Crystal; Theory; Shortest adsorbate-surface Ru-Ru bond length [Å]; Closest C(ads)–Ru(surf) contact [Å]; Closest H(ads)–Ru(surf) contact [Å]; Closest F(ads)–Ru(surf) contact [Å]; Closest O(ads)–Ru(surf) contact [Å]; Maximum C-H bond length within the adsorbate [Å]
RuO(C2H4)F3* on Ru(0001); rev-vdW-DF2; 2.44; 2.19; 2.01; 2.04; 2.02; 1.15